Computed values

- barium oxide Ba4O3 [P-43m, cubic]: r2SCAN + spin-orbit coupling (remark: The undoped crystal's own electrons and holes change the coefficient by 10 μV/K or more up to 10¹⁸ per cm³ at 300 K, up to 10¹⁹ at 600 K and up to 10²⁰ at 900 K, and the second set's often at heavier doping and lower temperature too. Those values, of which some even have their sign reversed, hang on the gap, and on giving electrons and holes the same relaxation time. r2SCAN usually makes a gap too narrow. HSE06 gives these bands a gap of 0.46 eV) intrinsic σ/τ at 300 K 0.013 ×10¹⁸ per Ω m s, intrinsic σ/τ at 600 K 0.76 ×10¹⁸ per Ω m s, intrinsic σ/τ at 900 K 3.6 ×10¹⁸ per Ω m s
- calcium palladium oxide Ca2Pd3O8 [R-3m, rhombohedral]: r2SCAN + spin-orbit coupling (remark: The undoped crystal's own electrons and holes change the coefficient by 10 μV/K or more up to 10¹⁹ per cm³ at 900 K, and the second set's often at heavier doping and lower temperature too. Those values, of which some even have their sign reversed, hang on the gap, and on giving electrons and holes the same relaxation time. r2SCAN usually makes a gap too narrow. HSE06 gives these bands a gap of 2.78 eV; The holes are so heavy that they may hop rather than move in bands, which the calculation assumes) undoped electrical conductivity over relaxation time along the a axis at 600 K 0.00012 ×10¹⁸ per Ω m s, undoped electrical conductivity over relaxation time along the a axis at 900 K 0.0097 ×10¹⁸ per Ω m s, intrinsic c-axis conductivity per unit relaxation time (σc/τ) at T = 600 K 0.00017 ×10¹⁸ per Ω m s, intrinsic c-axis conductivity per unit relaxation time (σc/τ) at T = 900 K 0.013 ×10¹⁸ per Ω m s
- silver magnesium indium selenide AgMg2InSe4 [I-42m, tetragonal]: r2SCAN + spin-orbit coupling undoped electrical conductivity over relaxation time along the a axis at 900 K 0.00027 ×10¹⁸ per Ω m s, intrinsic c-axis conductivity per unit relaxation time (σc/τ) at T = 900 K 0.00024 ×10¹⁸ per Ω m s
- defect chalcopyrite CdIn2Te4: r2SCAN + spin-orbit coupling undoped electrical conductivity over relaxation time along the a axis at 600 K 6.5e-05 ×10¹⁸ per Ω m s, undoped electrical conductivity over relaxation time along the a axis at 900 K 0.0046 ×10¹⁸ per Ω m s, intrinsic c-axis conductivity per unit relaxation time (σc/τ) at T = 600 K 4.6e-05 ×10¹⁸ per Ω m s, intrinsic c-axis conductivity per unit relaxation time (σc/τ) at T = 900 K 0.0032 ×10¹⁸ per Ω m s
- Sr4Bi2O [P21/m]: HSE06 + spin-orbit coupling intrinsic conductivity per unit relaxation time (σ/τ) along the best-conducting principal axis at T = 300 K 0.042 ×10¹⁸ per Ω m s, intrinsic conductivity per unit relaxation time (σ/τ) along the best-conducting principal axis at T = 600 K 0.44 ×10¹⁸ per Ω m s, intrinsic conductivity per unit relaxation time (σ/τ) along the best-conducting principal axis at T = 900 K 1.3 ×10¹⁸ per Ω m s, undoped σ/τ along the second-best conducting axis at 300 K 0.038 ×10¹⁸ per Ω m s, undoped σ/τ along the second-best conducting axis at 600 K 0.40 ×10¹⁸ per Ω m s, undoped σ/τ along the second-best conducting axis at 900 K 1.1 ×10¹⁸ per Ω m s
- AgCuHgGeS4 [I-4, tetragonal]: r2SCAN + spin-orbit coupling (remark: The undoped crystal's own electrons and holes change the coefficient by 10 μV/K or more up to 10¹⁸ per cm³ at 300 K, up to 10¹⁹ at 600 K and up to 10²⁰ at 900 K, and the second set's often at heavier doping and lower temperature too. Those values, of which some even have their sign reversed, hang on the gap, and on giving electrons and holes the same relaxation time. r2SCAN usually makes a gap too narrow. HSE06 gives these bands a gap of 1.03 eV) undoped electrical conductivity over relaxation time along the a axis at 300 K 0.011 ×10¹⁸ per Ω m s, undoped electrical conductivity over relaxation time along the a axis at 600 K 0.36 ×10¹⁸ per Ω m s, undoped electrical conductivity over relaxation time along the a axis at 900 K 1.4 ×10¹⁸ per Ω m s, intrinsic c-axis conductivity per unit relaxation time (σc/τ) at T = 300 K 0.0091 ×10¹⁸ per Ω m s, intrinsic c-axis conductivity per unit relaxation time (σc/τ) at T = 600 K 0.32 ×10¹⁸ per Ω m s, intrinsic c-axis conductivity per unit relaxation time (σc/τ) at T = 900 K 1.2 ×10¹⁸ per Ω m s
- scandium platinum silicide ScPt2Si [Cmcm, orthorhombic]: r2SCAN + spin-orbit coupling (remark: The undoped crystal's own electrons and holes change the coefficient by 10 μV/K or more up to 10²¹ per cm³ at 300 K, up to 10²¹ at 600 K and up to 10²¹ at 900 K, and the second set's often at heavier doping and lower temperature too. Those values hang on the overlap, and on giving electrons and holes the same relaxation time) undoped electrical conductivity over relaxation time along the a axis at 300 K 480 ×10¹⁸ per Ω m s, undoped electrical conductivity over relaxation time along the a axis at 600 K 480 ×10¹⁸ per Ω m s, undoped electrical conductivity over relaxation time along the a axis at 900 K 470 ×10¹⁸ per Ω m s, intrinsic electrical conductivity in the b direction divided by the relaxation time at 300 K 150 ×10¹⁸ per Ω m s, intrinsic electrical conductivity in the b direction divided by the relaxation time at 600 K 150 ×10¹⁸ per Ω m s, intrinsic electrical conductivity in the b direction divided by the relaxation time at 900 K 150 ×10¹⁸ per Ω m s
- Zn2SnSiP4 [I-4, tetragonal]: r2SCAN + spin-orbit coupling undoped electrical conductivity over relaxation time along the a axis at 900 K 0.00091 ×10¹⁸ per Ω m s, intrinsic c-axis conductivity per unit relaxation time (σc/τ) at T = 900 K 0.0010 ×10¹⁸ per Ω m s